Formula	System	Functional	Remark	Absolute IR intensity A per cell (E-field perpendicular to the surface) [km/mol]
Si(001)-2x1 with a chemisorbed Cl layer	band of the Ge-Si stretch of Si bonded to three Cl and Ge (mixed with the skeletal bend at Si bonded to three Cl and Ge; symmetric Si-Cl stretch of Cl bonded to Si; one mode per cell) at the reacting site after the step SiCl2(g) + Cl* → SiCl3* (at a surface Ge atom next to Si), 2.4 nm² cell	rev-vdW-DF2	not checked against measurements; the product may have lower forms	0.3